{"compound": "Cu2SiTe3", "space_group": "Cc", "method": "HSE06", "calculated band gap [eV]": 0.9}
{"compound": "TiMn", "space_group": "Pm-3m", "method": "r2SCAN", "ΔHf [eV per atom]": -0.1}